Computed values

| formula | system | functional | remark | ⁵⁹Co isotropic hyperfine parameter a [MHz] | axial part (A$_{∥}$ − A$_{iso}$)/2 of the ⁵⁹Co hyperfine coupling [MHz] |
|---|---|---|---|---|---|
| Si-I | Co interstitial neighboring substitutional Zn (Co$_\text{i}$–Zn$_\text{Si}$), charge 0, spin 1/2, about Cs symmetry, nucleus: Co with 1 Zn at 2.40 Å and 9 Si at 2.46 to 2.84 Å, part of the defect and with the most spin | DD-PBE0 on HSE06 geometries | transition-metal guests' couplings missed their lab check; the ground state is unsure; may be spin-contaminated; the orbital term is left out, and may be large | -176 | -32.7 |